Calculations on substitutional nitrogen on the oxygen site (N_O) in O₂Si in Cm with the study of a defect (r2SCAN, along one configuration coordinate) yield a defect electron-phonon coupling strength (Huang-Rhys S) of 11.6 and a room-temperature spectral width of the acceptor emission of 0.828 eV.
Calculations on As₁₆In₈Mg₄Sn₃Tc in I-4m2 with r2SCAN+rVV10 yield a formation energy of -0.32 eV/atom.
Calculations on the (1 3 -1) surface plane of pyroxene CoGe₂O₆Sr with r2SCAN (remark: perhaps lowered by a distortion) yield a surface energy per unit area of 0.83 J/m².
Calculations on the (10-12) surface of HgAs2O6 in P-31m with r2SCAN+rVV10 yield a semilocal electron affinity χ = E_vac − EC of 6.20 eV and an E_vac − E_VBM (semilocal DFT) of 7.71 eV.